DFT results

[OFR2] rhombohedral KRuO3 in R-3, +3% equibiaxial strain in (0001) (remark: doubtful: the average over energy may be far from the value at the Fermi level itself, and can even change the other way): electronic DOS in a window of about ±0.2 eV centered on the Fermi energy = 0.552 states/eV per atom
[DFT (LDA)] tetragonal RuPt3 in P4/nmm, 10 GPa: electronic DOS in a window of about ±0.2 eV centered on the Fermi energy = 1.255 states/eV per atom
[DFT (LDA)] ZrMnGe in P-62m, spins 120° order (remark: doubtful: it relaxed to a cell whose proportions differ from the given one's by over 8%): electronic DOS in a window of about ±0.2 eV centered on the Fermi energy = 0.596 states/eV per atom, largest local magnetic moment (spin contribution) = 0.016 μB, ΔE vs. the calculation with initially parallel spins = -0.001 meV per Mn atom
[optB88-vdW] Rb2LiCdF6 in Fm-3m, -1% biaxial strain in the (001) plane: electronic DOS in a window of about ±0.2 eV centered on the Fermi energy = 0.843 states/eV per atom, energy difference ΔE with respect to the unstrained lattice = 1.122 meV/atom, avg. in-plane stress (+ = tension) = -0.883 GPa
[DFT (r2SCAN)] MnAu6Cd in C2/m: electronic DOS in a window of about ±0.2 eV centered on the Fermi energy = 0.324 states/eV per atom, spin polarization around the Fermi energy = -16.57 %, largest local magnetic moment (spin contribution) = 4.223 μB
[DFT-PBEsol] tetragonal Pt4Zn3Al in I4/mmm: electronic DOS in a window of about ±0.2 eV centered on the Fermi energy = 0.213 states/eV per atom, arithmetic mean of the Voigt and Reuss shear moduli = 80.57 GPa, VRH Young's modulus = 213.7 GPa, c11 = 295.5 GPa, c12 = 165.2 GPa, c13 = 163.8 GPa
[r2SCAN+SOC] orthorhombic Rb2WClI2Br3 in Fmm2, under uniaxial strain of +1% in the [100] direction: electronic DOS in a window of about ±0.2 eV centered on the Fermi energy = 0.946 states/eV per atom
[HISS] rhombohedral Bi3S4 in R-3m, -0.8% equibiaxial strain in (0001): electronic DOS in a window of about ±0.2 eV centered on the Fermi energy = 0.292 states/eV per atom
[mBEEF] FeNiF6 in R-3: electronic DOS in a window of about ±0.2 eV centered on the Fermi energy = 0.211 states/eV per atom, spin polarization around the Fermi energy = 100 %, largest local magnetic moment (spin contribution) = 4.027 μB
[DFT-PBEsol] B2 TaRu in Pm-3m, at 4.5 GPa: electronic DOS in a window of about ±0.2 eV centered on the Fermi energy = 1.502 states/eV per atom, average electron speed at the Fermi level = 3.555 10⁵ m/s
[TM] rhombohedral Hf2Al2NbN5 in R-3m: electronic DOS in a window of about ±0.2 eV centered on the Fermi energy = 0.176 states/eV per atom
[vdW-DF3-opt2] L10 AuCu in P4/mmm: electronic DOS in a window of about ±0.2 eV centered on the Fermi energy = 0.303 states/eV per atom
[DFT (LDA)] tetragonal Ru2Co2Cu2AlGa in P4mm: electronic DOS in a window of about ±0.2 eV centered on the Fermi energy = 1.293 states/eV per atom, spin polarization around the Fermi energy = -33.00 %, largest local magnetic moment (spin contribution) = 0.900 μB
[DFT-PBEsol] cubic AgInVF6 in F-43m: electronic DOS in a window of about ±0.2 eV centered on the Fermi energy = 0.906 states/eV per atom, spin polarization around the Fermi energy = 100 %, largest local magnetic moment (spin contribution) = 0.789 μB
[DFT (r2SCAN)] orthorhombic cobalt monoboride in Pnma, -0.75% equibiaxial strain in (100): electronic DOS in a window of about ±0.2 eV centered on the Fermi energy = 0.234 states/eV per atom, energy difference ΔE with respect to the unstrained lattice = 1.542 meV/atom, avg. in-plane stress (+ = tension) = -3.879 GPa
[hybrid DFT (HSE06)] tetragonal Ti2Cu3 in I4/mmm, applied [001]–[100] shear of +2.25%: electronic DOS in a window of about ±0.2 eV centered on the Fermi energy = 0.406 states/eV per atom, spin polarization around the Fermi energy = -13.54 %, largest local magnetic moment (spin contribution) = 0.614 μB
[DFT (r2SCAN)] cubic ZrPdAuIn in F-43m, -1% equibiaxial strain in (111): electronic DOS in a window of about ±0.2 eV centered on the Fermi energy = 0.416 states/eV per atom, average electron speed at the Fermi level = 6.156 10⁵ m/s, energy difference ΔE with respect to the unstrained lattice = 2.999 meV/atom, avg. in-plane stress (+ = tension) = -2.551 GPa
[hybrid DFT (HSE06)] trigonal Ta2TiSi2C5 in P3m1, 10 GPa: electronic DOS in a window of about ±0.2 eV centered on the Fermi energy = 0.203 states/eV per atom
[vdW-DF-C09] Si5C3 in P-4m2 (remark: doubtful): electronic DOS in a window of about ±0.2 eV centered on the Fermi energy = 0.260 states/eV per atom
[DFT (LDA)] orthorhombic PbHgSe2 in Amm2: electronic DOS in a window of about ±0.2 eV centered on the Fermi energy = 0.363 states/eV per atom, average electron speed at the Fermi level = 3.894 10⁵ m/s
[SCAN] trigonal TaPt2S2Se4 in P3m1: electronic DOS in a window of about ±0.2 eV centered on the Fermi energy = 0.264 states/eV per atom
[DFT-PBEsol] β-Ti3Au in Pm-3n: electronic DOS in a window of about ±0.2 eV centered on the Fermi energy = 0.952 states/eV per atom
[optB86b-vdW] Rh7Ag in Fm-3m, +1.2% biaxial strain in the (001) plane: electronic DOS in a window of about ±0.2 eV centered on the Fermi energy = 1.630 states/eV per atom
[rVV10] tetragonal CuInSb in I4mm: electronic DOS in a window of about ±0.2 eV centered on the Fermi energy = 0.436 states/eV per atom, average electron speed at the Fermi level = 8.308 10⁵ m/s
[DFT (r2SCAN)] hexagonal In2Bi3Sb in P-6m2, under uniaxial strain of -3% in the [0001] direction (remark: doubtful: the k-mesh, or the interpolation on it, may be too coarse): electronic DOS in a window of about ±0.2 eV centered on the Fermi energy = 0.481 states/eV per atom, energy difference ΔE with respect to the unstrained lattice = 7.418 meV/atom, uniaxial stress (+ tensile, − compressive) = -2.984 GPa
[BEEF-vdW] rhombohedral bismuth in R-3m, applied [1-100]–[11-20] shear of +2.25% (remark: doubtful: the k-mesh, or the interpolation on it, may be too coarse): electronic DOS in a window of about ±0.2 eV centered on the Fermi energy = 0.114 states/eV per atom
[WC] orthorhombic LiMoPO in Pmma, +2.4% equibiaxial strain in (100): electronic DOS in a window of about ±0.2 eV centered on the Fermi energy = 0.656 states/eV per atom
[OFR2] hexagonal Hf6CoGa2 in P-62m, 16 GPa: electronic DOS in a window of about ±0.2 eV centered on the Fermi energy = 0.988 states/eV per atom
[DFT-PBEsol] tetragonal ScTa2Ga4 in I4/mmm, at the lattice parameters of ScV2Ga4: electronic DOS in a window of about ±0.2 eV centered on the Fermi energy = 0.386 states/eV per atom, arithmetic mean of the Voigt and Reuss shear moduli = 113.4 GPa, VRH Young's modulus = 289.8 GPa, c11 = 320.4 GPa, c12 = 183.0 GPa, c13 = 140.4 GPa
[rev-vdW-DF2] trigonal ZrTiSe2Te2 in P3m1: electronic DOS in a window of about ±0.2 eV centered on the Fermi energy = 0.357 states/eV per atom
[DFT-PBEsol] orthorhombic yttrium orthoferrite in Imma: electronic DOS in a window of about ±0.2 eV centered on the Fermi energy = 0.736 states/eV per atom, spin polarization around the Fermi energy = -67.76 %, largest local magnetic moment (spin contribution) = 2.480 μB
[DFT (r2SCAN)] tetragonal Cu8Ge in I4/mmm, 5 GPa: electronic DOS in a window of about ±0.2 eV centered on the Fermi energy = 0.266 states/eV per atom